TaAsO₄ (space group P2₁/c) was studied in HSE06, where its computed Eg equals 4.39 eV.
NiCd₄ (space group Im-3m) was studied in revTPSS, where its magnetic moment equals 0.00 Bohr magnetons per atom.